amorphous gallium zinc oxide with an atomic Ga:Zn ratio of 2:1, O atom (neighbours Zn at 1.88 Å (which has 4 O), Zn at 1.91 Å (4 O), Zn at 1.95 Å (5 O); 2.32 Å from the defect) at an O vacancy (charge 0; the missing O was bonded to 2 Ga and 2 Zn; nearest metals Ga at 1.4 Å, Ga at 1.6 Å, Zn at 2.1 Å, Zn at 2.6 Å and Ga at 3.4 Å), 1 eV broadening, energies calibrated against the measured ZnO peak
functional: r²SCAN with half a core hole
remark: not checked against measurements; a learned potential made the glass
oxygen K-edge photoabsorption cross section at peak 1 of 4: 1.22 Mb
maximum cross-section σ_max of O K-edge absorption peak 2 of 4: 0.62 Mb
O K-edge absorption cross section at the 3rd of 4 peaks: 0.64 Mb
peak absorption cross section σ_peak at the oxygen K edge (4th peak out of 4): 0.56 Mb

amorphous Ga-Zn oxide (Ga:Zn = 5:1), O atom (neighbours Ga at 1.87 Å (which has 5 O), Ga at 1.95 Å (6 O), Ga at 1.98 Å (5 O), Ga at 2.34 Å (4 O); 3.74 Å from the defect) at an O vacancy (charge 0; the missing O was bonded to 3 Ga; nearest metals Ga at 1.5 Å, Ga at 1.6 Å, Ga at 2.2 Å, Ga at 3.1 Å and Zn at 3.5 Å), 1 eV broadening, energy scale calibrated to ZnO's measured peak
functional: r²SCAN with half a core hole
remark: not checked against measurements; a learned potential made the glass
oxygen K-edge photoabsorption cross section at peak 1 of 4: 1.31 Mb
maximum cross-section σ_max of O K-edge absorption peak 2 of 4: 0.89 Mb
O K-edge absorption cross section at the 3rd of 4 peaks: 0.88 Mb
peak absorption cross section σ_peak at the oxygen K edge (4th peak out of 4): 0.52 Mb

low-density non-crystalline InGaZnO4 (mass density 5.53 g/cm³), O atom (neighbours Ga at 1.89 Å (which has 5 O), Zn at 2.02 Å (4 O), In at 2.04 Å (5 O)), quenched structure 7, no defects, broadening of 1 eV, energy axis shifted so the ZnO peak matches experiment
functional: r²SCAN with a full core hole
remark: not checked against measurements; a learned potential made the glass
oxygen K-edge photoabsorption cross section at peak 1 of 2: 1.03 Mb
maximum cross-section σ_max of O K-edge absorption peak 2 of 2: 0.70 Mb

amorphous mixed oxide of indium, gallium and zinc in the atomic proportions 1:2:1, O atom (neighbours Ga at 1.82 Å (which has 4 O), Ga at 1.88 Å (4 O), Zn at 2.03 Å (5 O); 3.13 Å from the defect) at an O vacancy (charge 0; the missing O was bonded to 2 Ga and 1 Zn; nearest metals Ga at 1.6 Å, Ga at 1.9 Å, Zn at 2.6 Å, Ga at 3.0 Å and Ga at 3.1 Å), 1 eV broadening, energies calibrated against the measured ZnO peak
functional: LAK with a full core hole on r²SCAN geometries
remark: not checked against measurements; a learned potential made the glass
oxygen K-edge photoabsorption cross section at peak 1 of 2: 0.85 Mb
maximum cross-section σ_max of O K-edge absorption peak 2 of 2: 0.90 Mb

amorphous In-Ga-Zn oxide (In:Ga:Zn = 2:1:3), O atom (neighbours Zn at 2.02 Å (which has 5 O), Ga at 2.07 Å (5 O), In at 2.15 Å (5 O), In at 2.25 Å (6 O)), defect-free, quenched sample 2, 1 eV broadening, energy scale calibrated to ZnO's measured peak
functional: LAK with a full core hole on r²SCAN geometries
remark: not checked against measurements; a learned potential made the glass
oxygen K-edge photoabsorption cross section at peak 1 of 3: 0.87 Mb
maximum cross-section σ_max of O K-edge absorption peak 2 of 3: 0.83 Mb
O K-edge absorption cross section at the 3rd of 3 peaks: 0.61 Mb

amorphous indium zinc oxide with an atomic In:Zn ratio of 1:2, O atom (neighbours Zn at 2.00 Å (which has 4 O), Zn at 2.07 Å (5 O), In at 2.11 Å (5 O), In at 2.17 Å (6 O)), quenched structure 4, no defects, broadening of 1 eV, energy axis shifted so the ZnO peak matches experiment
functional: LAK with a full core hole on r²SCAN geometries
remark: not checked against measurements; a learned potential made the glass
oxygen K-edge photoabsorption cross section at peak 1 of 3: 0.85 Mb
maximum cross-section σ_max of O K-edge absorption peak 2 of 3: 0.79 Mb
O K-edge absorption cross section at the 3rd of 3 peaks: 0.81 Mb

amorphous In-Ga oxide (In:Ga = 1:2), O atom (neighbours Ga at 1.84 Å (which has 4 O), In at 2.08 Å (5 O), In at 2.27 Å (5 O)), defect-free, quenched sample 7, 1 eV broadening, energy scale calibrated to ZnO's measured peak
functional: r²SCAN with half a core hole
remark: not checked against measurements; a learned potential made the glass
oxygen K-edge photoabsorption cross section at peak 1 of 4: 0.78 Mb
maximum cross-section σ_max of O K-edge absorption peak 2 of 4: 0.80 Mb
O K-edge absorption cross section at the 3rd of 4 peaks: 1.04 Mb
peak absorption cross section σ_peak at the oxygen K edge (4th peak out of 4): 0.82 Mb

amorphous indium gallium oxide with an atomic In:Ga ratio of 2:1, O atom (neighbours Ga at 1.86 Å (which has 4 O), In at 2.25 Å (5 O), In at 2.35 Å (6 O), In at 2.41 Å (6 O); 2.4 Å from the defect) at an O vacancy (charge 0; the missing O was bonded to 1 In and 2 Ga; nearest metals Ga at 1.7 Å, Ga at 2.0 Å, In at 2.4 Å, In at 2.9 Å and Ga at 3.7 Å), 1 eV broadening, energies calibrated against the measured ZnO peak
functional: LAK with a full core hole on r²SCAN geometries
remark: not checked against measurements; a learned potential made the glass; it may ionize in a larger cell
oxygen K-edge photoabsorption cross section at peak 1 of 3: 1.32 Mb
maximum cross-section σ_max of O K-edge absorption peak 2 of 3: 0.69 Mb
O K-edge absorption cross section at the 3rd of 3 peaks: 0.45 Mb

amorphous In-Ga-Zn oxide (In:Ga:Zn = 5:1:6), O atom (neighbours Zn at 1.96 Å (which has 4 O), Zn at 1.98 Å (4 O), Zn at 2.03 Å (4 O), In at 2.20 Å (5 O); 2.44 Å from the defect) at an O vacancy (charge 0; the missing O was bonded to 2 In and 2 Zn; nearest metals In at 1.6 Å, In at 1.9 Å, Zn at 2.3 Å, Zn at 2.7 Å and Zn at 2.9 Å), 1 eV broadening, energy scale calibrated to ZnO's measured peak
functional: r²SCAN with a full core hole
remark: not checked against measurements; a learned potential made the glass
maximum cross section σ_max of the sole O K-edge absorption peak: 1.32 Mb

amorphous indium gallium oxide with an atomic In:Ga ratio of 1:5, O atom (neighbours Ga at 1.84 Å (which has 4 O), Ga at 1.90 Å (5 O), In at 2.15 Å (5 O)), quenched structure 8, no defects, broadening of 1 eV, energy axis shifted so the ZnO peak matches experiment
functional: r²SCAN with a full core hole
remark: not checked against measurements; a learned potential made the glass
oxygen K-edge photoabsorption cross section at peak 1 of 4: 1.04 Mb
maximum cross-section σ_max of O K-edge absorption peak 2 of 4: 0.67 Mb
O K-edge absorption cross section at the 3rd of 4 peaks: 0.82 Mb
peak absorption cross section σ_peak at the oxygen K edge (4th peak out of 4): 0.53 Mb

amorphous mixed oxide of indium, gallium and zinc in the atomic proportions 2:1:1, O atom (neighbours Ga at 1.94 Å (which has 5 O), Zn at 2.04 Å (4 O), Zn at 2.13 Å (4 O), In at 2.16 Å (4 O); 2.65 Å from the defect) at an O vacancy (charge 0; the missing O was bonded to 3 In and 1 Zn; nearest metals In at 1.8 Å, In at 2.0 Å, Zn at 2.1 Å, In at 2.6 Å and Ga at 3.3 Å), 1 eV broadening, energies calibrated against the measured ZnO peak
functional: r²SCAN with a full core hole
remark: not checked against measurements; a learned potential made the glass
oxygen K-edge photoabsorption cross section at peak 1 of 4: 1.03 Mb
maximum cross-section σ_max of O K-edge absorption peak 2 of 4: 0.74 Mb
O K-edge absorption cross section at the 3rd of 4 peaks: 0.45 Mb
peak absorption cross section σ_peak at the oxygen K edge (4th peak out of 4): 0.59 Mb

amorphous In-Ga-Zn oxide (In:Ga:Zn = 3:2:1), O atom (neighbours Ga at 1.86 Å (which has 4 O), Zn at 1.92 Å (4 O), In at 2.15 Å (5 O); 2.91 Å from the defect) at an O vacancy (charge 0; the missing O was bonded to 3 In; nearest metals In at 1.7 Å, In at 2.0 Å, In at 2.3 Å, Ga at 3.0 Å and Ga at 3.5 Å), 1 eV broadening, energy scale calibrated to ZnO's measured peak
functional: r²SCAN with half a core hole
remark: not checked against measurements; a learned potential made the glass
oxygen K-edge photoabsorption cross section at peak 1 of 3: 1.12 Mb
maximum cross-section σ_max of O K-edge absorption peak 2 of 3: 1.17 Mb
O K-edge absorption cross section at the 3rd of 3 peaks: 0.57 Mb

amorphous In-Zn oxide (In:Zn = 2:1), O atom (neighbours Zn at 1.98 Å (which has 4 O), In at 2.11 Å (5 O), In at 2.16 Å (5 O), In at 2.22 Å (5 O)), defect-free, quenched sample 4, 1 eV broadening, energy scale calibrated to ZnO's measured peak
functional: r²SCAN with a full core hole
remark: not checked against measurements; a learned potential made the glass
oxygen K-edge photoabsorption cross section at peak 1 of 2: 1.36 Mb
maximum cross-section σ_max of O K-edge absorption peak 2 of 2: 0.78 Mb

amorphous mixed oxide of indium, gallium and zinc in the atomic proportions 10:1:1, O atom (neighbours Zn at 1.88 Å (which has 3 O), In at 2.18 Å (5 O), In at 2.29 Å (6 O), In at 2.36 Å (6 O); 2.85 Å from the defect) at an O vacancy (charge +2; the missing O was bonded to 2 In and 1 Zn; nearest metals In at 2.4 Å, Zn at 2.5 Å, In at 2.6 Å, In at 3.3 Å and In at 3.6 Å), 1 eV broadening, energies calibrated against the measured ZnO peak
functional: r²SCAN with half a core hole
remark: not checked against measurements; a learned potential made the glass; the structure isn't a minimum in HSE06; includes a lasting rearrangement of the glass
oxygen K-edge photoabsorption cross section at peak 1 of 2: 0.88 Mb
maximum cross-section σ_max of O K-edge absorption peak 2 of 2: 1.05 Mb

amorphous mixed oxide of indium, gallium and zinc in the atomic proportions 1:3:2, O atom (of a hydroxyl; neighbours Zn at 2.07 Å (which has 4 O), In at 2.12 Å (5 O); H at 0.974 Å; 0.97 Å from the defect) at interstitial H (charge +1; as a hydroxyl; nearest metals Zn at 2.4 Å, Zn at 2.5 Å, In at 2.6 Å, Ga at 2.6 Å and In at 2.7 Å), 1 eV broadening, energies calibrated against the measured ZnO peak
functional: r²SCAN with half a core hole
remark: not checked against measurements; a learned potential made the glass
maximum cross section σ_max of the sole O K-edge absorption peak: 2.02 Mb

amorphous gallium zinc oxide with an atomic Ga:Zn ratio of 1:1, O atom (neighbours Ga at 1.86 Å (which has 4 O), Ga at 1.88 Å (4 O), Ga at 1.99 Å (5 O)), quenched structure 6, no defects, broadening of 1 eV, energy axis shifted so the ZnO peak matches experiment
functional: r²SCAN with half a core hole
remark: not checked against measurements; a learned potential made the glass
maximum cross section σ_max of the sole O K-edge absorption peak: 1.51 Mb

amorphous In-Ga oxide (In:Ga = 1:1), O atom (neighbours Ga at 1.80 Å (which has 4 O), In at 2.05 Å (5 O), In at 2.21 Å (6 O)), defect-free, quenched sample 8, 1 eV broadening, energy scale calibrated to ZnO's measured peak
functional: r²SCAN with half a core hole
remark: not checked against measurements; a learned potential made the glass
oxygen K-edge photoabsorption cross section at peak 1 of 4: 0.84 Mb
maximum cross-section σ_max of O K-edge absorption peak 2 of 4: 0.78 Mb
O K-edge absorption cross section at the 3rd of 4 peaks: 1.05 Mb
peak absorption cross section σ_peak at the oxygen K edge (4th peak out of 4): 0.95 Mb

amorphous mixed oxide of indium, gallium and zinc in the atomic proportions 1:3:6, O atom (neighbours Zn at 1.91 Å (which has 4 O), In at 2.09 Å (5 O), In at 2.10 Å (5 O); 1.72 Å from the defect) at an O vacancy (charge +2; the missing O was bonded to 3 In and 1 Zn; nearest metals Zn at 2.4 Å, In at 2.4 Å, In at 2.5 Å, In at 2.7 Å and In at 2.9 Å), 1 eV broadening, energies calibrated against the measured ZnO peak
functional: LAK with a full core hole on r²SCAN geometries
remark: not checked against measurements; a learned potential made the glass; includes a lasting rearrangement of the glass
oxygen K-edge photoabsorption cross section at peak 1 of 2: 1.15 Mb
maximum cross-section σ_max of O K-edge absorption peak 2 of 2: 0.57 Mb

amorphous In-Ga-Zn oxide (In:Ga:Zn = 1:4:1), O atom (neighbours Ga at 1.86 Å (which has 4 O), Ga at 1.97 Å (5 O), In at 2.06 Å (5 O)), defect-free, quenched sample 3, 1 eV broadening, energy scale calibrated to ZnO's measured peak
functional: r²SCAN with a full core hole
remark: not checked against measurements; a learned potential made the glass
maximum cross section σ_max of the sole O K-edge absorption peak: 1.17 Mb

amorphous indium zinc oxide with an atomic In:Zn ratio of 5:1, O atom (neighbours Zn at 1.95 Å (which has 4 O), In at 2.16 Å (5 O), In at 2.17 Å (6 O), In at 2.47 Å (5 O)), quenched structure 5, no defects, broadening of 1 eV, energy axis shifted so the ZnO peak matches experiment
functional: r²SCAN with half a core hole
remark: not checked against measurements; a learned potential made the glass
oxygen K-edge photoabsorption cross section at peak 1 of 3: 1.56 Mb
maximum cross-section σ_max of O K-edge absorption peak 2 of 3: 0.83 Mb
O K-edge absorption cross section at the 3rd of 3 peaks: 0.51 Mb

amorphous mixed oxide of indium, gallium and zinc in the atomic proportions 2:3:1, O atom (of a hydroxyl; neighbours Ga at 1.88 Å (which has 4 O), In at 2.15 Å (6 O); H at 0.988 Å; 0.99 Å from the defect) at interstitial H (charge +1; as a hydroxyl; nearest metals Ga at 2.4 Å, In at 2.5 Å, Ga at 2.5 Å, Ga at 2.8 Å and Ga at 3.0 Å), 1 eV broadening, energies calibrated against the measured ZnO peak
functional: r²SCAN with a full core hole
remark: not checked against measurements; a learned potential made the glass; includes a lasting rearrangement of the glass
oxygen K-edge photoabsorption cross section at peak 1 of 2: 0.90 Mb
maximum cross-section σ_max of O K-edge absorption peak 2 of 2: 1.29 Mb

amorphous gallium zinc oxide with an atomic Ga:Zn ratio of 1:5, O atom (neighbours Ga at 1.84 Å (which has 4 O), Zn at 1.94 Å (4 O), Zn at 2.08 Å (5 O), Zn at 2.32 Å (5 O)), quenched structure 3, no defects, broadening of 1 eV, energy axis shifted so the ZnO peak matches experiment
functional: r²SCAN with half a core hole
remark: not checked against measurements; a learned potential made the glass
oxygen K-edge photoabsorption cross section at peak 1 of 2: 1.00 Mb
maximum cross-section σ_max of O K-edge absorption peak 2 of 2: 1.15 Mb

amorphous mixed oxide of indium, gallium and zinc in the atomic proportions 2:1:2, O atom (neighbours Zn at 1.95 Å (which has 4 O), Ga at 2.15 Å (5 O), In at 2.18 Å (6 O), In at 2.24 Å (6 O); 3.5 Å from the defect) at an O vacancy (charge 0; the missing O was bonded to 2 Ga and 1 Zn; nearest metals Ga at 1.3 Å, Zn at 1.9 Å, Ga at 2.7 Å, Zn at 2.8 Å and In at 3.4 Å), 1 eV broadening, energies calibrated against the measured ZnO peak
functional: r²SCAN with half a core hole
remark: not checked against measurements; a learned potential made the glass; includes a lasting rearrangement of the glass
oxygen K-edge photoabsorption cross section at peak 1 of 3: 1.16 Mb
maximum cross-section σ_max of O K-edge absorption peak 2 of 3: 0.86 Mb
O K-edge absorption cross section at the 3rd of 3 peaks: 0.82 Mb

amorphous In-Ga oxide (In:Ga = 3:1), O atom (neighbours Ga at 1.85 Å (which has 4 O), In at 2.10 Å (6 O), In at 2.24 Å (6 O)), defect-free, quenched sample 5, 1 eV broadening, energy scale calibrated to ZnO's measured peak
functional: r²SCAN with a full core hole
remark: not checked against measurements; a learned potential made the glass
oxygen K-edge photoabsorption cross section at peak 1 of 4: 1.19 Mb
maximum cross-section σ_max of O K-edge absorption peak 2 of 4: 0.69 Mb
O K-edge absorption cross section at the 3rd of 4 peaks: 0.56 Mb
peak absorption cross section σ_peak at the oxygen K edge (4th peak out of 4): 0.32 Mb